Calculated properties

Within PBEsol, TiMoGe in #62 (under uniaxial strain of +2% in the [010] direction, other dimensions fixed) is found to have a theoretical bandgap energy of 0.00 eV.

HgAlBSnO6 in #146 was studied in PBEsol, where its theoretical bandgap energy equals 1.38 eV.

Within PBEsol, Li2SnGeTe4 in Cm is found to have a theoretical bandgap energy of 0.46 eV.

Ti3O in #155 (at 6 gigapascals) was studied in PBEsol, where its theoretical bandgap energy equals 0.00 eV.

Within LDA, B4PAsSb2 in #38 is found to have a theoretical bandgap energy of 0.75 eV.

Within revPBE0, AgH4C2N3Se2 in P21/c is found to have a theoretical bandgap energy of 3.92 eV.

Within WC, Nb3Au2 in #139 (under uniaxial strain of +3% in the [001] direction, other dimensions fixed) is found to have a theoretical bandgap energy of 0.00 eV.

Within LC-ωPBE, Zn4AlGaO7 in #194 (biaxial ε∥ = -3%, (0001) plane) is found to have a theoretical bandgap energy of 8.70 eV.